Within r2SCAN+rVV10, the reaction [C6H17N2Si]* + Ru(acac)2(CO)2 → [C6H17N2Si]Ru(acac)2(CO)* + CO (Ru(acac)2(CO)2 = bis(acetylacetonato)dicarbonylruthenium) at a full inhibitor layer of bis(dimethylamino)dimethylsilane (bound by SiMe2(NMe2)2 → SiC6H17N2* + ½ H2; 1.9 per nm²) on Ru(0001) (clean surface) (1.57 nm² cell) (remark: not checked against measurements) is found to have a reaction energy (from the separated reactants to the adsorbed products) of 0.37 eV and a reaction energy (from the separated reactants to the separated products) of 0.65 eV.

Within RPBE//r2SCAN+rVV10, the reaction CoCp2 → Co(C5H5)* + C5H5* (CoCp2 = bis(cyclopentadienyl)cobalt) on bare TiN(100) surface (1.16 nm² cell) (remark: not checked against measurements; a structure isn't fully relaxed; its electronic state is in doubt) is found to have a reaction energy (from the separated reactants to the adsorbed products, with the surface annealed) of -0.75 eV.

Within r2SCAN+rVV10, the reaction MoCl5 → MoCl4* + Cl* at a full inhibitor layer of bis(dimethylamino)dimethylsilane (bound by SiMe2(NMe2)2 + H* → SiC4H12N* + C2H7N; 1.7 per nm²), less one molecule per cell, on amorphous HfO2 with 6.7 OH per nm² (1.19 nm² cell) (remark: not checked against measurements; in the adsorbed product the ligand only bridges to the surface; one patch of a glass that a learned potential made) is found to have a reaction energy (from the separated reactants to the adsorbed products) of -2.29 eV.

The reaction C11H19O2* + H2 → Hthd + H* at a full inhibitor layer of 2,2,6,6-tetramethyl-3,5-heptanedione (enol) (bound by Hthd + OH* → C11H19O2* + H2O; 1.8 per nm²) on amorphous Al2O3 with 7.2 OH per nm² (1.11 nm² cell) was studied in r2SCAN+rVV10 (remark: this method missed its lab check on layers' densities and losses; one patch of a glass that a learned potential made; the slab has a lower form), where its reaction energy (from the separated reactants to the adsorbed products) equals 1.78 eV, its reaction energy (from the separated reactants to the separated products) equals 2.49 eV and its desorption energy of the gaseous product equals 0.71 eV.